Calculated properties

Formula	Space group	System	Theory	Result
Ga$_{5}$Sb$_{2}$AsSe$_{3}$	#25	-	GGA-PBEsol	compression modulus 36 GPa
RhCo2Pt	-	(100) film, about 7 Å thick, with Al for the outermost Co	GGA-PBEsol	average distance from each atom to its closest neighbor 2.501 Å; distance between the outermost atomic planes 5.669 Å; nearest-neighbour distance from a substitution site to the rest of the slab 2.466 Å
Sr2Mg4Sn3Ge	C222	Sb substituting for Sn (4-fold site), 1 in 9	GGA-PBEsol	density of states N(E) averaged over approximately E$_{F}$ ± 0.4 eV 0.237 states/eV per atom
(110)-oriented WCrFeAl surface	#216	4.1-Å-thick slab	PBEsol+SOC	electron work function 4.76 eV